First-principles data

formula & space group & system & functional & remark & γ$_{surf}$ [J/m^2] \\
\hline
(110)-oriented tetragonal mercury zinc selenide HgZnSe$_2$ surface & I-42d, No. 122 & 8.3 Å film & DFT (r2SCAN) & - & 0.29 \\
(100)-oriented orthorhombic HfZrAs$_2$S$_2$ surface & Imm2, No. 44 & 5.3 Å film & DFT (PBEsol) & - & 1.27 \\
Sr2Cu2Zn & Immm & (100) surface, 8.5 Å film & hybrid DFT (HSE06) & doubtful: it includes the strain energy of another functional's geometry & 0.68 \\
(110)-oriented cubic intermetallic LiNbOsSn surface & F-43m, No. 216 & 8.9 Å film & DFT (r2SCAN) & - & 2.07 \\